[DFT-r2SCAN] La2Y2In3 (space group #65): formation enthalpy = -0.49 eV atom⁻¹
[DFT-r2SCAN] HfZn3 (space group #194): formation enthalpy = -0.23 eV atom⁻¹
[r²SCAN+rVV10] Rb2CrVS4 (space group #15): formation enthalpy = -1.21 eV atom⁻¹
[r²SCAN+rVV10] SiSeS (space group Cmmm): formation enthalpy = -0.61 eV atom⁻¹